intermetallic Zn2In2Sn (P4/mbm, #127) / r2SCAN meta-GGA / ρ × λ (worst axis): 9.89 ×10⁻¹⁶ Ω m²
SrCa2AlO (P4/mmm) / r2SCAN meta-GGA / average imaginary part of the interband relative permittivity (800–2500 nm): 4.2
intermetallic WMoNiRu (Pmmm, #47) / r2SCAN meta-GGA / enthalpy of formation: 0.01 eV atom⁻¹
silver bismuth selenide (AgBi2Se4) (C2/m, #12) / r2SCAN+rVV10 / imaginary part of the interband dielectric function at 3 eV: 19 / imaginary part of the interband dielectric function at 5 eV: 6.9
MoRhPt2 (Pmm2) / r2SCAN meta-GGA / unscreened intraband plasma energy: 6.47 eV / unscreened plasma energy (minimum over polarisation directions): 4.77 eV / Q_LSP (−ε′/ε″) at 633 nm: 0.10 / solar absorptance at zero transmittance: 28 % / T_vis of a 10 nm film: 7 % / hyperbolic window width: 0.00 eV
CaCO3 (P321, #150) / r2SCAN meta-GGA / CBM effective mass: 2.10 m₀
Hg2CuTeO6 (C2/m, #12) / r2SCAN meta-GGA / CBM effective mass: 0.24 m₀
rubidium ruthenium chloride (RbRuCl6) (Cccm, #66) / r2SCAN+rVV10 / energy above the hull (EAH): 25 meV per atom / atomisation energy per atom: 3.08 eV atom⁻¹ / ρ: 2.94 g cm⁻³